First-principles data

Task: estimate the SevenNet-0 (machine-learned potential) result for Mo2VHfN4 [#156] ((0001)-plane biaxial strain: +0.5%).
Answer: strain-induced change in total energy 0.803 meV/atom and average of the two in-plane principal stresses (tension taken as positive) 2.477 GPa

Q: What does HSE06+D3(BJ) give for C3H6N8 [#2] (at 1 GPa)?
A: The electron effective mass is 3.95 m_e.